{"formula": "SnGeS2", "sg": "Pmc21", "xc": "HSE06", "calculated band gap of the monolayer [eV]": 2.06}
{"formula": "BaP8 (001)", "sg": "P-1", "case": "outermost layer P, subsurface P and BaP, from the bulk band edges", "xc": "r²SCAN", "valence band maximum below the vacuum level [eV]": 4.74}
{"formula": "MgMoTeO6", "sg": "P21212", "xc": "HSE06", "calculated band gap of the monolayer [eV]": 4.32}
{"formula": "Mg3ZnO4", "sg": "P4/mmm", "case": "N substituting for O (N(O)), 1d position, fractional coordinates 0.5, 0.5, 0.5", "xc": "r²SCAN with HSE06 band edges", "trap level Et − Ev (+/0) [eV]": 0.97, "trap depth Ec − Et (+/0) [eV]": 3.56, "trap level Et − Ev (0/-) [eV]": 1.59, "trap depth Ec − Et (0/-) [eV]": 2.93}
{"formula": "CrP2", "sg": "C2/m", "case": "(100) surface, ending in P over P and Cr", "xc": "r²SCAN", "tensile surface stress τ averaged over in-plane directions [N/m]": 1.2}
{"formula": "ZrBi (001)", "sg": "Cmcm", "case": "outermost layer Bi, subsurface Zr", "xc": "r²SCAN", "out-of-plane displacement of outer bismuth atoms (positive away from the slab centre) [angstrom]": 0.09}
{"formula": "YRh2Si2 (101)", "sg": "I4/mmm", "case": "outermost layer Rh, subsurface Si", "xc": "r²SCAN", "work function φ [eV]": 4.81}
{"formula": "HfVTe4", "sg": "P2/m", "xc": "r²SCAN+rVV10", "net spin moment [μB/atom]": 0.25}
{"formula": "Ti3IrPtIn3 (10-10)", "sg": "P-6", "case": "outermost layer TiIn, subsurface In and Ir", "xc": "r²SCAN", "work function φ [eV]": 4.08}
{"formula": "pyroxene CaZnGe2O6", "case": "vanadium substituting for Zn", "xc": "r²SCAN with HSE06 band edges", "remark": "further charges may be stable", "number of unpaired electrons per defect of charge +3": 0.00, "number of unpaired electrons per defect of charge +2": 1, "number of unpaired electrons per defect of charge +1": 2, "number of unpaired electrons per defect of charge 0": 3}
{"formula": "Cu0.625Ag0.375AlTe2", "sg": "I-42d", "case": "random alloy", "xc": "r²SCAN+rVV10", "ΔHf [eV/atom]": -0.39}
{"formula": "BiFe0.625Al0.375O3", "sg": "R3c", "case": "random alloy", "xc": "r²SCAN+U", "heat of mixing [meV per atom]": 12.5, "regular-solution coefficient of the mixing energy [eV per shared site]": 0.266, "density ρ [g/cm^3]": 8.33, "volume expansion relative to Vegard's rule [%]": 0.5}
{"formula": "Cu2InBSe4 (102)", "sg": "I-4", "case": "outermost layer Se, subsurface Cu2InBSe2", "xc": "r²SCAN", "γ_avg [J/m²]": 0.37, "E − E_VBM of occupied surface states [eV]": 0.13, "mean surface stress (fxx + fyy)/2 (tension positive) [N/m]": 0.4}
{"formula": "Bi4V2O11", "sg": "P-1", "case": "Mo substituting for vanadium (Mo(V))", "xc": "r²SCAN with HSE06 band edges", "remark": "further charges may be stable", "photoluminescence linewidth at 300 K for recombination of a valence-band hole with the defect in charge state 0 [eV]": 0.57}
{"formula": "BaNb2O6 (001)", "sg": "C2221", "case": "outermost layer Ba2O2, subsurface 3 O, from the bulk band edges", "xc": "r²SCAN", "electron affinity χ [eV]": 1.67}
{"formula": "Ti8GeSi7 (1-11)", "sg": "P-1", "case": "outermost layer GeSi3, subsurface 4 Ti", "xc": "r²SCAN", "out-of-plane displacement of outer silicon atoms (positive away from the slab centre) [angstrom]": 0.12, "out-of-plane displacement of outer germanium atoms (positive away from the slab centre) [angstrom]": 0.20}
{"formula": "wurtzite ZnO", "case": "pair made of F substituting for O and Sn substituting for Zn (F(O)–Sn(Zn))", "xc": "HSE06", "metastable trap level Et − Ev (3+/2+) [eV]": 1.87, "metastable trap depth Ec − Et (3+/2+) [eV]": 0.66, "metastable trap level Et − Ev (2+/+) [eV]": 0.98, "metastable trap depth Ec − Et (2+/+) [eV]": 1.55}
{"formula": "Ba3Al4O9", "sg": "P-1", "case": "F on O's site, site 2i at 0.04 0.79 0.37", "xc": "r²SCAN with HSE06 band edges", "remark": "further charges may be stable", "number of unpaired electrons per defect of charge +1": 0.00, "number of unpaired electrons per defect of charge 0": 1}
{"formula": "Ba3SrF8 (110)", "sg": "I4/mmm", "case": "outermost layer Ba2F4, subsurface BaSrF4, from the bulk band edges", "xc": "r²SCAN", "electron affinity χ [eV]": -0.32}
{"formula": "BaTeO4 (10-2)", "sg": "P21/c", "case": "outermost layer BaO, subsurface O, from the bulk band edges", "xc": "r²SCAN", "electron affinity χ [eV]": 2.50}
{"formula": "Rh2(SO4)3", "sg": "R-3", "case": "neutral O vacancy, site 18f at 0.1 0.53 0.37, O-rich", "xc": "r²SCAN", "E_f [eV]": 2.35}
{"formula": "SrBiO3 (010)", "sg": "P21/c", "case": "outermost layer O, subsurface O and SrO, from the bulk band edges", "xc": "r²SCAN", "valence band maximum below the vacuum level [eV]": 4.87}
{"formula": "ScGa3N4", "sg": "Cm", "case": "Mg substituting for Ga (Mg(Ga)), 2a site at (0.24, 0, 0.9)", "xc": "HSE06", "ZPL of the conduction-band-to-defect transition (initial charge state 0) [eV]": 2.91, "Franck–Condon relaxation energy on electron trapping by the 0 charge state [eV]": 0.64, "avg. phonon energy (e⁻ capture at q = 0) [meV]": 60, "lower bound on the Huang–Rhys factor S for electron capture in charge state 0": 10.6, "classical barrier for electron capture by multiphonon emission at a center of charge 0 [eV]": 2.03, "peak photon energy emitted if electron capture by the 0 charge state is radiative [eV]": 2.28}
{"formula": "Ba2P2Se6", "sg": "P21/c", "case": "Br substituting for Se (Br(Se)), 4e site (0.33, 0.52, 0.26)", "xc": "r²SCAN+rVV10 with HSE06 band edges", "number of unpaired electrons per defect of charge +1": 0.00, "number of unpaired electrons per defect of charge 0": 1, "number of unpaired electrons per defect of charge -1": 0.00}